Calculated properties

TiSn3S4Se4 [C2], neutral Cu interstitial, 24-atom cell, from the pure elements by MS1 (remark: doubtful: it includes the strain energy of another functional's geometry) => energy of formation -0.32 eV
Rh5Y4Mg [P4/mmm], neutral vacant Y site (VY) (14-fold site), 40-site supercell, all Δμ = 0 relative to the elemental phases by HSE06 hybrid DFT (remark: doubtful: it includes the strain energy of another functional's geometry) => energy of formation 4.19 eV